Calculated properties

Interstitial Ni in α-Al2O3 (R-3c) (charge +2, 2 unpaired electrons) was studied in HSE, where its d_Ni–O (6 nearest O) equals 1.97 Å, its Ni–O stretching force constant for the 6 nearest O neighbors equals 8.2 eV/Å², its d_Ni–Al (2 nearest Al) equals 2.24 Å and its Ni–Al stretching force constant for the 2 nearest Al neighbors equals 9.6 eV/Å².

Nickel substituting for indium (NiIn) in c-In2O3 (In site with S6 symmetry, charge state +1) was studied in HSE, where its d_Ni–O (6 nearest O) equals 1.93 Å and its Ni–O stretching force constant for the 6 nearest O neighbors equals 4.3 eV/Å².